1. Mg₂BeHgZn₂Te₆ in C2, monoclinic, applied [100]–[010] shear of +4.5%: r2SCAN meta-GGA mean distance to the nearest neighbour 2.612 Å, shortest distance from Te to its first shell of neighbours 2.459 Å, longest distance from Te to its first shell of neighbours 2.851 Å
2. Bi4O7 in P-1, +2% biaxial strain in the (001) plane, other dimensions held: r2SCAN meta-GGA mean distance to the nearest neighbour 2.129 Å, shortest distance from O to its first shell of neighbours 2.073 Å, longest distance from O to its first shell of neighbours 2.692 Å
3. titanium disulphide (TiS₂) in Pca2₁, orthorhombic, fixed HfS₂ cell: r2SCAN meta-GGA mean distance to the nearest neighbour 2.394 Å, mean distance from the Ti site to its 7 nearest neighbours 2.604 Å
4. Zr₂TiPt₃GeSi₂ in Imm2, orthorhombic, applied [010]–[001] shear of +2.25%: r2SCAN meta-GGA mean distance to the nearest neighbour 2.562 Å, shortest distance from Ti to its first shell of neighbours 2.542 Å, longest distance from Ti to its first shell of neighbours 2.554 Å
5. La₃MgN in P4/mmm, tetragonal, fixed La₃ZnN cell: r2SCAN meta-GGA mean distance to the nearest neighbour 2.594 Å, mean distance from the Mg site to its 8 nearest neighbours 3.270 Å
6. TiZr₂ in I4/mmm, tetragonal, fixed HfZr₂ cell: r2SCAN meta-GGA mean distance to the nearest neighbour 3.092 Å, mean distance from the Ti site to its 12 nearest neighbours 3.125 Å
7. cinnabar-type cadmium(II) telluride, +2.4% biaxial strain in (101̄0), no Poisson relaxation: DFT (PBEsol) mean distance to the nearest neighbour 2.877 Å, shortest distance from Cd to its first shell of neighbours 2.876 Å, longest distance from Cd to its first shell of neighbours 2.892 Å
8. Zn3CdSSe2Te in P1, +1.6% uniaxial strain along [001], other dimensions held: r2SCAN meta-GGA mean distance to the nearest neighbour 2.457 Å, shortest distance from Zn to its first shell of neighbours 2.366 Å, longest distance from Zn to its first shell of neighbours 2.628 Å
9. GaAl₅P₅Sb in P3m1, trigonal, fixed GaAl₅As₅Sb cell: r2SCAN meta-GGA mean distance to the nearest neighbour 2.454 Å, mean distance from the P site to its 4 nearest neighbours 2.468 Å
10. Ca₃SnS₄ in Pmmm, orthorhombic, fixed Ca₃GeS₄ cell: HSE06 hybrid DFT mean distance to the nearest neighbour 2.814 Å, mean distance from the Sn site to its 6 nearest neighbours 2.842 Å
11. LaTeBr in P4/nmm, tetragonal, fixed LaTeCl cell: r2SCAN meta-GGA mean distance to the nearest neighbour 3.136 Å, mean distance from the Br site to its 8 nearest neighbours 3.162 Å
12. MoNiRu in P6̄m2, hexagonal, fixed MoNiCu cell: DFT (PBEsol) mean distance to the nearest neighbour 2.413 Å, mean distance from the Ru site to its 11 nearest neighbours 2.562 Å
13. InAlAsSb in Pmm2, -3.6% biaxial strain in the (100) plane, other dimensions held: r2SCAN meta-GGA mean distance to the nearest neighbour 2.528 Å, shortest distance from As to its first shell of neighbours 2.468 Å, longest distance from As to its first shell of neighbours 2.593 Å
14. Al₂BP₃ in I4̄m2, tetragonal, applied [110]–[001] shear of +2.25%: r2SCAN meta-GGA mean distance to the nearest neighbour 2.199 Å, shortest distance from B to its first shell of neighbours 2.091 Å, longest distance from B to its first shell of neighbours 2.114 Å
15. α-oxygen in C2/m, monoclinic, pressure: 4.5 GPa: rVV10 (remark: doubtful) mean distance to the nearest neighbour 1.225 Å, shortest distance from O to its first shell of neighbours 1.225 Å, longest distance from O to its first shell of neighbours 1.225 Å, change in volume -25.55 %
16. tin monocarbide (SnC) in P4₂/mnm, tetragonal, +1% [001] uniaxial strain, lateral dimensions fixed: r2SCAN meta-GGA mean distance to the nearest neighbour 2.168 Å, shortest distance from C to its first shell of neighbours 2.168 Å, longest distance from C to its first shell of neighbours 2.220 Å
17. Cs₂GaCl₅ in I4mm, tetragonal, fixed Cs₂InCl₅ cell: r2SCAN meta-GGA mean distance to the nearest neighbour 2.636 Å, mean distance from the Ga site to its 5 nearest neighbours 2.313 Å
18. Ni9CdIn2 in P-3m1, on the lattice of Pt9CdIn2: r2SCAN meta-GGA mean distance to the nearest neighbour 2.750 Å, mean distance from the Ni site to its 12 nearest neighbours 2.837 Å
19. NaLiBe₂As₂ in P3̄m1, trigonal, fixed NaLiBe₂P₂ cell: DFT (PBEsol) mean distance to the nearest neighbour 2.354 Å, mean distance from the As site to its 3 nearest neighbours 2.106 Å
20. silicon(IV) oxide (SiO₂) in I4₁/amd, tetragonal, fixed GeO₂ cell: r2SCAN meta-GGA mean distance to the nearest neighbour 1.807 Å, mean distance from the Si site to its 6 nearest neighbours 1.876 Å
21. SrIn2O4 in Pnma, +1.6% biaxial strain in the (001) plane, other dimensions held: r2SCAN meta-GGA mean distance to the nearest neighbour 2.240 Å, shortest distance from Sr to its first shell of neighbours 2.568 Å, longest distance from Sr to its first shell of neighbours 2.795 Å
22. NaAsS₂ in Pm, monoclinic, fixed NaSbS₂ cell: DFT (PBEsol) mean distance to the nearest neighbour 2.413 Å, mean distance from the As site to its 3 nearest neighbours 2.374 Å
23. BaCaMgTe₃ in Cmcm, orthorhombic, +3% biaxial strain in (100), no Poisson relaxation: r2SCAN meta-GGA mean distance to the nearest neighbour 3.002 Å, shortest distance from Ba to its first shell of neighbours 3.620 Å, longest distance from Ba to its first shell of neighbours 3.637 Å
24. bismuth thiochloride (BiSCl) in P3m1, trigonal, fixed BiSBr cell: HSE06+D3 mean distance to the nearest neighbour 2.786 Å, mean distance from the Cl site to its 3 nearest neighbours 2.918 Å
25. Lu₂BiAsO₈ in C2, monoclinic, fixed Lu₂BiSbO₈ cell: r2SCAN meta-GGA mean distance to the nearest neighbour 1.933 Å, mean distance from the As site to its 6 nearest neighbours 2.062 Å
26. SrNiTeO6 in P312, +3.6% biaxial strain in the (0001) plane, other dimensions held: r2SCAN meta-GGA mean distance to the nearest neighbour 1.995 Å, shortest distance from Sr to its first shell of neighbours 2.593 Å, longest distance from Sr to its first shell of neighbours 2.593 Å
27. ScAuO₂ in R3̄m, rhombohedral, +3% biaxial strain in (0001), no Poisson relaxation: r2SCAN meta-GGA mean distance to the nearest neighbour 2.089 Å, shortest distance from Au to its first shell of neighbours 2.063 Å, longest distance from Au to its first shell of neighbours 2.063 Å
28. CsMg₂Cd₂P₃ in P4mm, tetragonal, fixed CsMg₂Cd₂As₃ cell: r2SCAN meta-GGA mean distance to the nearest neighbour 2.787 Å, mean distance from the P site to its first shell of neighbours 2.697 Å
29. orthorhombic ferrous disulfide, +1.5% biaxial strain in (001), no Poisson relaxation: r2SCAN meta-GGA mean distance to the nearest neighbour 2.240 Å, shortest distance from S to its first shell of neighbours 2.230 Å, longest distance from S to its first shell of neighbours 2.264 Å
30. PtCd₂ in Cmcm, orthorhombic, fixed PtAg₂ cell: r2SCAN meta-GGA mean distance to the nearest neighbour 2.786 Å, mean distance from the Cd site to its 12 nearest neighbours 2.865 Å
31. MgAg2SnSe4 in I-42m, +1% biaxial strain in the (100) plane, other dimensions held: HSE06 hybrid DFT mean distance to the nearest neighbour 2.599 Å, shortest distance from Mg to its first shell of neighbours 2.626 Å, longest distance from Mg to its first shell of neighbours 2.626 Å
32. La3ZnCd2 in P4/mmm, on the lattice of La3ZnIn2: DFT (PBEsol) mean distance to the nearest neighbour 3.282 Å, mean distance from the Cd site to its 14 nearest neighbours 3.578 Å